Computed values

1. surface reaction HCOOH(ads) → HCO(ads) + OH(ads) on CH2CHCH2-covered Mo(110) (2.7 CH2CHCH2 per nm²), slab cell with a surface area of 1.12 nm²: optB88-vdW//rev-vdW-DF2 (remark: the same calculation in rev-vdW-DF2 missed its lab check on clean surfaces' barriers; any barrier to entering the layer is left out) transition-state level on the energy profile, with the gas-phase reactant as zero -1.28 eV
2. the reaction Ir(EtCp)(chd)* → Ir(chd)* + (EtCp)* on Ir(111) precovered with 5.6 CO per nm², 1.61 nm² cell, chd: 1,3-cyclohexadiene: rev-vdW-DF2 (remark: this method missed its lab check on clean surfaces' barriers; any barrier to entering the layer is left out; DFT didn't follow the whole path; the saddle is mainly another motion than the bond's breaking) transition-state level on the energy profile, with the gas-phase reactant as zero -0.65 eV
3. HCHO(ad) → CH2(ad) + O(ad) on EtCp/Rh(111) (EtCp precoverage 1.9 × 10¹⁴ cm⁻²), slab cell with a surface area of 1.57 nm²: RPBE//rev-vdW-DF2 (remark: any barrier to entering the layer is left out) transition-state level on the energy profile, with the gas-phase reactant as zero 0.61 eV
4. reaction HCOOH* → HCO* + OH* on Ru(10-15) precovered with 2.2 tmm per nm², 1.35 nm² cell, tmm: trimethylenemethane: RPBE//rev-vdW-DF2 (remark: the layer has a lower arrangement that the search missed; counts from the reactant's rearranged layer; the search may have missed a lower arrangement of the layer; any barrier to entering the layer is left out) transition-state level on the energy profile, with the gas-phase reactant as zero -0.01 eV